First-principles data

hybrid DFT (HSE06) run on ordered In0.8Ga0.2P (space group R3m) finished: average electron effective mass = 0.10 m0
PET-MAD-S 1.6 (machine-learned potential) run on BiKSSe (space group R3m) finished: lowest zone-center optical phonon frequency (negative if imaginary) = 58.98 1/cm
HSE12s run on MgZnZr (space group P4/nmm), +3.6% biaxial strain parallel to (001) (remark: without LO-TO splitting) finished: maximum zone-center phonon frequency (no LO-TO splitting) = 252 1/cm
CHGNet 0.3.0 (machine-learned potential) run on Ba2SrLa3Ca6 (space group I4mm), -1.5% biaxial strain in the (110) plane finished: total energy per atom referenced to zero strain = 0.671 meV per atom, avg. in-plane stress (+ = tension) = -0.154 GPa